formula	symmetry	case	functional	result
B2 AlNi	Pm-3m	(110) surface plane, 4.1 Å film	r²SCAN	DOS within ~0.2 eV of EF 0.689 states/eV per atom
ordered MoS1.75Se0.25	Pm	As_S defect (site 2 of 7), 7.14% As	PBE+D3(BJ)	cell length a 5.503 Å; lattice parameter b 3.179 Å; c-axis lattice parameter 12.00 Å; doped-site bond distance d_avg, averaged over the 3 nearest neighbours 2.517 Å; relative change in mean atomic volume -0.381 %
NaBiSSe	R3m	(11-20) surface, 8.3 Å film	PBE	E_surf 0.34 J/m^2
InAlP2	P-4m2	neutral P vacancy (next to 4 Al), 32-atom cell	rSCAN	maximum local spin moment 0.053 μ_B
InAlO3	R3	-	PBEsol	elastic tensor component C44 61.77 GPa; frequency of the highest optical mode at Γ in the computed cell 672.9 cm^-1
V2CSi	R-3m	-	PBEsol	DOS within ~0.4 eV of EF 0.909 states/eV per atom
WSeTe	Imm2	-	rev-vdW-DF2	theoretical minimum direct energy gap 0.993 eV
Ta2Nb4C3	Cm	-	LDA	cell length a 11.18 Å; lattice parameter b 3.086 Å; c-axis lattice parameter 7.261 Å